Simulation summary

[r2SCAN+D3(BJ)] In2AlGaSe6 (R3m), +0.75% uniaxial strain along [11-20]: computed lowest direct band-gap energy E_dir = 0.980 eV
[GGA-PBEsol] MnRh (Pm3̄m), uud spin arrangement: average nearest-neighbor distance = 2.587 Å
[GGA-PBEsol] Sc₄RhCo₂Hg (R3̄m): magnetization M = 0.06 Bohr magnetons per atom
[GGA-PBEsol] FeMnPtAu₅ (Pmm2): bulk modulus B0 = 172 GPa
[r2SCAN+D3(BJ)] SnPt₂S₂Se₄ (P3m1), +0.75% strain applied along the [0001] axis: strain energy = 0.028 meV/atom, σ (uniaxial, tension positive) = 0.180 GPa, electronic density of states near the Fermi level (within about 0.2 eV) = 0.092 states/eV per atom
[HSE06+D3(BJ)] C3H6N6O5 (P21/c), at 1.5 GPa: computed lowest direct band-gap energy E_dir = 3.280 eV, harmonic average of the effective mass of holes over crystal directions = 5.315 m0
[rVV10] HfVSe₃Te (P3m1): lowest zone-centre optic mode frequency (negative when imaginary) = 23.36 1/cm
[r²SCAN] Zn₃P₂O₈ (P1̄), -2.25% strain along the [010] axis, no transverse cell relaxation: harmonic average of the effective mass of holes over crystal directions = 1.688 m0, strain energy = 2.441 meV/atom, σ (uniaxial, tension positive) = -3.161 GPa